rev-vdW-DF2 run on ReSeTe in P1̄ (remark: doubtful) finished: electron band mass = 1.69 m_0